r²SCAN+rVV10 run on bare W(110), surface W atom (bonded to 10 W, and to 2 C of the adsorbate; 0.1 Å above the adsorbate-free surface's top heavy atom; one of 2 alike) beside intact adsorbed benzene, coverage 0.88 per nm² finished: shortest W-W bond distance = 2.74 Å, maximum W–W bond length = 3.18 Å, length of the shortest tungsten–carbon bond to the adsorbate = 2.20 Å, longest W–C(ads) bond length = 2.52 Å